| Formula | Symmetry | Theory | Resistivity rise at 300 K [% per K] | Resistivity at 77 K [μΩ cm] | Resistivity of 8nm wire along best of three axes at 300 K [μΩ cm] | Current weighted mean free path at 300 K [nm] | Drude lifetime at 300 K [fs] | Electronic thermal conductivity by Wiedemann Franz at 300 K [W/(m K)] |
|---|---|---|---|---|---|---|---|---|
| rhombohedral C₂TaTi | R-3m, rhombohedral | PBEsol+SOC | 0.47 | 1.2 | 28 | 7.0 | 9.1 | 52 |